Crystal  System  Functional  Remark  Result
amorphous gallium zinc oxide with an atomic Ga:Zn ratio of 1:1  O atom (bonded to 1 Ga and 2 Zn at 1.78 to 1.95 Å), non-defective cell, melt-quench realization 4  HSE06 on r2SCAN geometries  such values missed their lab check; a learned potential made the glass  NQCC C_Q for ¹⁷O 5.31 MHz
amorphous indium zinc oxide with an atomic In:Zn ratio of 2:1  O atom (bonded to 2 In and 2 Zn; 2.75 Å from the defect) at an O vacancy holding one H (charge -1; as H on metal; the missing O was bonded to 2 In and 2 Zn; nearest metals Zn at 2.1 Å, Zn at 2.2 Å, In at 2.5 Å, In at 2.5 Å and In at 3.2 Å)  HSE06 on r2SCAN geometries  such values missed their lab check; a learned potential made the glass; the structure isn't a minimum in HSE06; it may ionize in a larger cell; metals trap two of the electrons, and in HSE06 such forms are almost never as stable as charge +1; includes a lasting rearrangement of the glass  NQCC C_Q for ¹⁷O 2.38 MHz
amorphous gallium zinc oxide with an atomic Ga:Zn ratio of 2:1  O atom (bonded to 3 Ga at 1.84 to 1.90 Å), non-defective cell, melt-quench realization 8  HSE06 on r2SCAN geometries  such values missed their lab check; a learned potential made the glass  NQCC C_Q for ¹⁷O 4.50 MHz
amorphous indium gallium zinc oxide with an atomic ratio of In:Ga:Zn = 3:2:1  O atom (of a hydroxyl; neighbours In at 2.26 Å (which has 6 O), In at 2.28 Å (7 O), In at 2.39 Å (6 O), In at 2.54 Å (6 O); H at 0.981 Å; 0.98 Å from the defect) at interstitial H (charge +1; as a hydroxyl; nearest metals In at 2.6 Å, In at 2.7 Å, In at 2.7 Å, Ga at 2.8 Å and In at 3.0 Å)  r²SCAN  such values missed their lab check; a learned potential made the glass  NQCC C_Q for ¹⁷O -5.83 MHz; asymmetry parameter η of the electric field gradient tensor 0.38
amorphous In-Ga oxide (In:Ga = 2:1)  O atom (bonded to 3 In and 1 Ga at 1.93 to 2.41 Å), defect-free, quenched sample 4  r²SCAN  such values missed their lab check; a learned potential made the glass  NQCC C_Q for ¹⁷O -2.66 MHz; asymmetry parameter η of the electric field gradient tensor 0.38
amorphous indium zinc oxide with an atomic In:Zn ratio of 5:1  O atom (bonded to 2 In and 2 Zn; 3.28 Å from the defect) at an O vacancy holding one H (charge +1; as H on metal; the missing O was bonded to 3 In; nearest metals In at 1.9 Å, In at 2.0 Å, In at 2.1 Å, Zn at 3.5 Å and In at 3.5 Å)  HSE06 on r2SCAN geometries  such values missed their lab check; a learned potential made the glass  NQCC C_Q for ¹⁷O 2.30 MHz
amorphous In-Ga oxide (In:Ga = 3:1)  O atom (bonded to 2 In and 2 Ga; to 3 In and 1 Ga without the defect; 2.17 Å from the defect) at an O vacancy (charge +2; the missing O was bonded to 2 In and 2 Ga; nearest metals Ga at 2.3 Å, In at 2.3 Å, Ga at 2.4 Å, In at 2.6 Å and Ga at 3.4 Å)  r²SCAN  such values missed their lab check; a learned potential made the glass; includes a lasting rearrangement of the glass  NQCC C_Q for ¹⁷O -2.63 MHz; asymmetry parameter η of the electric field gradient tensor 0.28
amorphous gallium zinc oxide with an atomic Ga:Zn ratio of 5:1  O atom (bonded to 3 Ga; 2.99 Å from the defect) at an O vacancy holding one H (charge -1; as H on metal; the missing O was bonded to 3 Ga; nearest metals Ga at 1.5 Å, Ga at 1.5 Å, Ga at 1.8 Å, Ga at 3.3 Å and Ga at 3.5 Å)  r²SCAN  such values missed their lab check; a learned potential made the glass; metals trap two of the electrons  NQCC C_Q for ¹⁷O 3.48 MHz; asymmetry parameter η of the electric field gradient tensor 0.38
amorphous InGaZnO4 of low density (5.53 g/cm³)  O atom (bonded to 1 In, 1 Ga and 1 Zn; 3.07 Å from the defect) at interstitial H (charge +1; as a hydroxyl; nearest metals Ga at 2.3 Å, Zn at 2.3 Å, Zn at 2.7 Å, Ga at 2.8 Å and In at 3.0 Å)  HSE06 on r2SCAN geometries  such values missed their lab check; a learned potential made the glass  NQCC C_Q for ¹⁷O 5.86 MHz
amorphous indium gallium zinc oxide with an atomic ratio of In:Ga:Zn = 3:1:1  O atom (bonded to 4 In; 3.25 Å from the defect) at an O vacancy holding one H (charge +1; as H on metal; the missing O was bonded to 4 In; nearest metals In at 2.1 Å, In at 2.2 Å, In at 2.6 Å, In at 2.6 Å and In at 3.7 Å)  HSE06 on r2SCAN geometries  such values missed their lab check; a learned potential made the glass  NQCC C_Q for ¹⁷O 2.03 MHz
amorphous indium gallium zinc oxide with an atomic ratio of In:Ga:Zn = 1:3:6  O atom (bonded to 1 In, 1 Ga and 1 Zn at 1.85 to 2.11 Å), non-defective cell, melt-quench realization 8  HSE06 on r2SCAN geometries  such values missed their lab check; a learned potential made the glass  NQCC C_Q for ¹⁷O 3.38 MHz
amorphous indium gallium zinc oxide with an atomic ratio of In:Ga:Zn = 4:1:1  O atom (bonded to 4 In; 2.88 Å from the defect) at an O vacancy holding one H (charge +1; as H on metal; the missing O was bonded to 3 In; nearest metals In at 2.1 Å, In at 2.2 Å, In at 2.2 Å, In at 3.0 Å and In at 3.5 Å)  LAK on r2SCAN geometries  such values missed their lab check; a learned potential made the glass  NQCC C_Q for ¹⁷O 1.86 MHz
Ga₂O₃ in the amorphous phase  O atom (bonded to 3 Ga; 3.21 Å from the defect) at an O vacancy (charge +2; the missing O was bonded to 4 Ga; nearest metals Ga at 2.1 Å, Ga at 2.1 Å, Ga at 2.3 Å, Ga at 2.4 Å and Ga at 3.1 Å)  r²SCAN  such values missed their lab check; a learned potential made the glass  NQCC C_Q for ¹⁷O 6.74 MHz; asymmetry parameter η of the electric field gradient tensor 0.26
amorphous indium gallium zinc oxide with an atomic ratio of In:Ga:Zn = 2:3:1  O atom (bonded to 1 In and 2 Ga; 3.26 Å from the defect) at an O vacancy (charge +2; the missing O was bonded to 2 In, 1 Ga and 1 Zn; nearest metals In at 2.0 Å, Zn at 2.0 Å, In at 2.4 Å, Ga at 2.6 Å and Ga at 3.6 Å)  r²SCAN  such values missed their lab check; a learned potential made the glass; the sign means little, as η is near 1  NQCC C_Q for ¹⁷O -2.89 MHz; asymmetry parameter η of the electric field gradient tensor 0.99
amorphous In-Ga oxide (In:Ga = 1:5)  O atom (bonded to 1 In and 2 Ga; 3.89 Å from the defect) at interstitial H (charge -1; as a hydroxyl; nearest metals Ga at 2.6 Å, Ga at 2.7 Å, Ga at 2.8 Å, Ga at 2.9 Å and Ga at 3.0 Å)  r²SCAN  such values missed their lab check; a learned potential made the glass; metals trap two of the electrons, and in HSE06 such forms are almost never as stable as charge +1; includes a lasting rearrangement of the glass  NQCC C_Q for ¹⁷O 5.76 MHz; asymmetry parameter η of the electric field gradient tensor 0.22
amorphous In-Ga oxide (In:Ga = 1:1)  O atom (bonded to 1 In and 2 Ga; to 3 Ga without the defect; 1.50 Å from the defect) at an O vacancy (charge +2; the missing O was bonded to 1 In and 2 Ga; nearest metals Ga at 1.7 Å, Ga at 1.8 Å, In at 2.1 Å, Ga at 2.9 Å and Ga at 3.2 Å)  r²SCAN  such values missed their lab check; a learned potential made the glass; includes a lasting rearrangement of the glass  NQCC C_Q for ¹⁷O 3.93 MHz; asymmetry parameter η of the electric field gradient tensor 0.54
amorphous In-Ga-Zn oxide (In:Ga:Zn = 1:4:1)  O atom (bonded to 3 Ga; 2.80 Å from the defect) at interstitial H (charge -1; as a hydroxyl; nearest metals Ga at 2.3 Å, Ga at 2.5 Å, Ga at 2.5 Å, Ga at 2.6 Å and Ga at 2.7 Å)  LAK on r2SCAN geometries  such values missed their lab check; a learned potential made the glass; it may ionize in a larger cell; metals trap two of the electrons, and in HSE06 such forms are almost never as stable as charge +1  NQCC C_Q for ¹⁷O 4.93 MHz
amorphous gallium zinc oxide with an atomic Ga:Zn ratio of 1:2  O atom (bonded to 2 Ga and 1 Zn; 2.84 Å from the defect) at an O vacancy holding one H (charge +1; as H on metal; the missing O was bonded to 2 Ga and 1 Zn; nearest metals Ga at 2.1 Å, Zn at 2.3 Å, Ga at 2.4 Å, Ga at 3.0 Å and Zn at 3.2 Å)  LAK on r2SCAN geometries  such values missed their lab check; a learned potential made the glass; includes a lasting rearrangement of the glass  NQCC C_Q for ¹⁷O 3.98 MHz
amorphous In-Ga-Zn oxide (In:Ga:Zn = 5:1:6)  O atom (bonded to 1 Ga and 2 Zn; 3.04 Å from the defect) at interstitial H (charge +1; as a hydroxyl; nearest metals In at 2.6 Å, Zn at 2.7 Å, In at 2.8 Å, In at 2.8 Å and Ga at 2.9 Å)  LAK on r2SCAN geometries  such values missed their lab check; a learned potential made the glass  NQCC C_Q for ¹⁷O 3.04 MHz
amorphous In-Ga-Zn oxide (In:Ga:Zn = 1:3:2)  O atom (bonded to 1 In, 1 Ga and 2 Zn; 3.07 Å from the defect) at an O vacancy holding one H (charge +1; as H on metal; the missing O was bonded to 2 In and 1 Ga; nearest metals In at 1.9 Å, In at 2.1 Å, Ga at 2.8 Å, Zn at 3.3 Å and Ga at 3.4 Å)  LAK on r2SCAN geometries  such values missed their lab check; a learned potential made the glass; the sign means little, as η is near 1  NQCC C_Q for ¹⁷O -2.95 MHz
amorphous indium gallium zinc oxide with an atomic ratio of In:Ga:Zn = 1:2:1  O atom (bonded to 2 In, 1 Ga and 1 Zn; 2.98 Å from the defect) at interstitial H (charge -1; as a hydroxyl; nearest metals In at 2.6 Å, In at 2.6 Å, Ga at 2.7 Å, Ga at 2.8 Å and Ga at 3.0 Å)  r²SCAN  such values missed their lab check; a learned potential made the glass; metals trap two of the electrons, and in HSE06 such forms are almost never as stable as charge +1; includes a lasting rearrangement of the glass  NQCC C_Q for ¹⁷O -2.38 MHz; asymmetry parameter η of the electric field gradient tensor 0.86
amorphous In-Ga oxide (In:Ga = 1:2)  O atom (bonded to 3 Ga; 3.43 Å from the defect) at an O vacancy holding one H (charge -1; as H on metal; the missing O was bonded to 1 In and 3 Ga; nearest metals Ga at 1.7 Å, Ga at 1.9 Å, Ga at 2.2 Å, In at 2.5 Å and Ga at 3.4 Å)  r²SCAN  such values missed their lab check; a learned potential made the glass; it may ionize in a larger cell; metals trap two of the electrons, and in HSE06 such forms are almost never as stable as charge +1  NQCC C_Q for ¹⁷O 4.10 MHz; asymmetry parameter η of the electric field gradient tensor 0.55
amorphous indium gallium zinc oxide with an atomic ratio of In:Ga:Zn = 2:1:2  O atom (bonded to 2 In and 1 Ga; to 1 In, 1 Ga and 2 Zn without the defect; 2.87 Å from the defect) at an O vacancy (charge +2; the missing O was bonded to 2 In, 1 Ga and 1 Zn; nearest metals Ga at 1.6 Å, Zn at 2.1 Å, In at 2.6 Å, In at 2.8 Å and Zn at 3.4 Å)  r²SCAN  such values missed their lab check; a learned potential made the glass  NQCC C_Q for ¹⁷O 5.21 MHz; asymmetry parameter η of the electric field gradient tensor 0.77
amorphous indium zinc oxide with an atomic In:Zn ratio of 1:2  O atom (bonded to 4 In at 2.09 to 2.31 Å), non-defective cell, melt-quench realization 6  r²SCAN  such values missed their lab check; a learned potential made the glass  NQCC C_Q for ¹⁷O 2.08 MHz; asymmetry parameter η of the electric field gradient tensor 0.18